Simulation summary

[DFT-r2SCAN] Sc4C2Se (space group R-3m, no. 166): calculated density = 3.92 g/cc, energy relative to competing phases = 28 meV per atom, crystal binding energy relative to isolated atoms = 5.86 eV atom⁻¹, electronic density of states at the Fermi level N(E_F) = 0.26 per eV per atom
[r2SCAN+rVV10] thallium titanium oxide Tl2TiO3 (space group Pnma, no. 62): calculated density = 7.50 g/cc, energy relative to competing phases = -33 meV per atom, crystal binding energy relative to isolated atoms = 5.12 eV atom⁻¹